Computed values

Hf1 Ni1 (R-3m) by HSE06 hybrid DFT => N(E) within ~0.2 eV of E<sub>F</sub> 0.487 states/eV per atom, mean carrier speed at the Fermi energy 5.886 10⁵ m/s
Fe3 Mn2 Zn4 (P-3m1), at 12 GPa by vdW-DF-cx => N(E) within ~0.2 eV of E<sub>F</sub> 0.669 states/eV per atom, spin polarisation near the Fermi level -17.24 %, maximum local spin moment 2.741 μ_B
Ga2 La1 Ni4 Y1 (P-6m2), (0001) biaxial strain, ε = +3.6% by DFT (PBEsol) => N(E) within ~0.2 eV of E<sub>F</sub> 0.603 states/eV per atom, elastic strain energy 27.72 meV per atom, mean in-plane stress (negative in compression) 7.224 GPa
Ni2Al3 (I4/mmm) by N12 => N(E) within ~0.2 eV of E<sub>F</sub> 0.253 states/eV per atom
Cd3 Dy1 (Fm-3m) by DFT (PBEsol) (remark: not the ground state; doubtful: the cells may be in different spin or electronic states, so their differences needn't come from the stated change) => N(E) within ~0.2 eV of E<sub>F</sub> 2.304 states/eV per atom, mean carrier speed at the Fermi energy 1.174 10⁵ m/s, spin polarisation near the Fermi level -90.20 %
orthorhombic NiGe (Pnma), +2% biaxial strain in the (001) plane by TPSS => N(E) within ~0.2 eV of E<sub>F</sub> 0.279 states/eV per atom
Al2 C3 Ti2 (C2/m) by DFT-LDA => N(E) within ~0.2 eV of E<sub>F</sub> 0.412 states/eV per atom
Ti6IrCu (Pm-3) by DFT (PBEsol) => N(E) within ~0.2 eV of E<sub>F</sub> 1.354 states/eV per atom
Co1 Ir4 Zr5 (P4/mmm) by r2SCAN meta-GGA => N(E) within ~0.2 eV of E<sub>F</sub> 0.731 states/eV per atom, spin polarisation near the Fermi level 3.38 %, maximum local spin moment 1.444 μ_B
Rh1 V1 (Cmmm), (001) in-plane biaxial strain of -3%, no out-of-plane cell relaxation by MGGAC => N(E) within ~0.2 eV of E<sub>F</sub> 0.489 states/eV per atom, mean carrier speed at the Fermi energy 3.577 10⁵ m/s
Ti (R-3m), ε_[1-100] = +1.6%, uniaxial by LAK => N(E) within ~0.2 eV of E<sub>F</sub> 1.030 states/eV per atom, mean carrier speed at the Fermi energy 3.060 10⁵ m/s
Zn2Al2Te5 (P-3m1) by PBEsol+D3 => N(E) within ~0.2 eV of E<sub>F</sub> 0.196 states/eV per atom
Fe3 Ga4 Ru1 (P4/mmm) by vdW-DF2 => N(E) within ~0.2 eV of E<sub>F</sub> 1.212 states/eV per atom, spin polarisation near the Fermi level -57.96 %, maximum local spin moment 1.099 μ_B
Al1 Pt1 Rh1 Ru1 (F-43m) by r2SCAN meta-GGA => N(E) within ~0.2 eV of E<sub>F</sub> 1.412 states/eV per atom, mean carrier speed at the Fermi energy 2.159 10⁵ m/s
Al1 C2 Hf3 Ta2 (P3m1) by DFT-LDA => N(E) within ~0.2 eV of E<sub>F</sub> 0.593 states/eV per atom
Co2 Ni1 Rh1 W2 (C2) by optB88-vdW => N(E) within ~0.2 eV of E<sub>F</sub> 1.024 states/eV per atom